Computed values

α-aluminum oxide, Va_{O}–Mg_{Al} complex, charge -1, atom: O with 3 Al at 1.81 to 1.92 Å and 1 Mg at 1.96 Å, 2.0 Å from the defect by r2SCAN (remark: the vacancy's electrons may be shared out unevenly) -> ground-state partial charge on oxygen from Bader analysis -1.66 e, change in O Bader charge relative to the perfect crystal 0.01 e
Pt(111) with subsurface interstitial B, 2.1 B atoms/nm², lowest-energy site within 2.15 Å below the surface by rev-vdW-DF2 -> B local vibrational mode (LVM) frequency, lowest of three, host frozen 500 cm^-1, median of the three boron vibration frequencies in the rigid-lattice approximation 503 cm^-1, B local vibrational mode (LVM) frequency, highest of three, host frozen 579 cm^-1
the aqueous equilibrium [CeCl(H2O)7]³⁺ + Cl⁻ ⇌ [CeCl2(H2O)6]²⁺ + H2O by PBE0-D3(BJ)/SMD//B3LYP-D4 with no outer waters (remark: the same calculation in ωB97M-V/SMD missed its lab check; the method's mean absolute error on like measurements is 8.8 log units) -> binding constant expressed as log10 K at 25 °C 11.5
hcp Ru(0001) / 4 atomic planes of CsCl-type NiAl(110) / hcp Ru(0001) junction, bottom-up layer order, 13:7:13 surface-cell ratio, up to 1.5% applied strain, close-packed rows parallel by PBEsol + Landauer transport (remark: the same calculation in r2SCAN missed its lab check on sharp joins of pure metals; an idealized interface) -> specific resistance (resistance × area) 2.20 fΩ m², average electron reflection coefficient 78.7 %, areal Landauer conductance 0.3579 ×10¹⁵ S/m²
amorphous InGaZnO4, O atom (neighbours In at 2.06 Å (which has 4 O), Zn at 2.16 Å (5 O), In at 2.21 Å (6 O), In at 2.24 Å (6 O)), defect-free, quenched sample 8, 1 eV broadening, energy scale calibrated to ZnO's measured peak by r²SCAN with half a core hole (remark: not checked against measurements; a learned potential made the glass) -> O K-edge absorption cross section at the 1st of 2 peaks 1.01 Mb, O K-edge XAS intensity at the top of peak 2 of 2 (as a cross section) 0.99 Mb
the gas-phase dissociation BF2(OH2) → BF2 + H2O by CCSD(T)//ωB97X-D3(BJ) (remark: not checked against measurements) -> bond dissociation energy (BDE) at 0 K 0.18 eV
ZrO2 (polar orthorhombic, No. 29) doped with Al and Nb on 12.5% and 12.5% of the cation sites respectively, σ = 0, Zr24Al4Nb4O64 SQS (one configuration), monodomain, direction 1 = longest axis, direction 3 = +P defined from the fluorite structure by LDA (remark: not checked against measurements) -> thin-film piezoelectric coefficient d33,f along c, substrate-clamped -4.76 pm/V
amorphous In-Ga-Zn oxide (In:Ga:Zn = 1:4:1), O atom (bonded to 2 In and 2 Ga; 2.56 Å from the defect) at an O vacancy holding one H (charge +1; as H on metal; the missing O was bonded to 1 In and 2 Ga; nearest metals Ga at 1.9 Å, In at 2.5 Å, Ga at 2.9 Å, Ga at 2.9 Å and Ga at 3.3 Å) by HSE06 on r²SCAN geometries (remark: such values missed their lab check; a learned potential made the glass; the sign means little, as η is near 1) -> ¹⁷O quadrupole coupling constant (C_Q) -3.03 MHz
the gas-phase addition MoOCl4 + CH3OH → Mo(CH3O)(OH)Cl4 by transition-state theory with Eckart tunneling on r²SCAN-D4//ωB97X-D3(BJ) (ωB97X-V for some structures) (remark: not checked against measurements; may be far slower at low pressure) -> common logarithm of the high-pressure limiting rate coefficient in cm³ molecule⁻¹ s⁻¹ at 100 °C -23.1, common logarithm of the high-pressure limiting rate coefficient in cm³ molecule⁻¹ s⁻¹ at 200 °C -21.4, common logarithm of the high-pressure limiting rate coefficient in cm³ molecule⁻¹ s⁻¹ at 300 °C -20.2, common logarithm of the high-pressure limiting rate coefficient in cm³ molecule⁻¹ s⁻¹ at 400 °C -19.3
clean bixbyite In2O3(111), ligand transfer O* + NbCl5 → O-NbCl4* + Cl*, which hands Cl to a top In atom (originally bonded to 5 O), surface area of 1.78 nm² per cell by r²SCAN+rVV10 (remark: not checked against measurements; a higher saddle may lie on the way) -> intrinsic activation energy (relative to the adsorbed reactant) 0.98 eV, energy of the transition state relative to the isolated reactants -1.91 eV
Al(CH3)2 adsorbed on the (110) facet of Al3Ta with Al as the terminating layer by r²SCAN+rVV10//rev-vdW-DF2 (remark: the same calculation in rev-vdW-DF2 missed its lab check) -> formation energy relative to Al(s), CH4(g) and H2(g) 0.72 eV
a-SiO2 (4.1 OH/nm²), MoOCl4 adsorbed on a full inhibitor layer of butylphosphonic acid (bound by BuPO3H2 + OH* → PC4H10O3* + H2O; 3.4 per nm²), A = 1.45 nm² per cell by transition-state theory on r²SCAN+rVV10 (remark: not checked against measurements; one patch of a glass that a learned potential made; the slab has a lower form; with estimated vibrations) -> activation energy of non-dissociative desorption at 400 °C (Arrhenius) 0.62 eV, log10 of the pre-exponential factor for molecular desorption in s⁻¹ at 400 °C 16.6, log10 of the first-order rate constant for molecular desorption in s⁻¹ at 250 °C 10.6, log10 of the first-order rate constant for molecular desorption in s⁻¹ at 400 °C 11.9, log10 of the first-order rate constant for molecular desorption in s⁻¹ at 550 °C 12.8